Computed values

| crystal | space group | method | cell volume per atom [Å³ per atom] |
|---|---|---|---|
| CuAl4 | I4/mmm | DFT-PBEsol | 15 |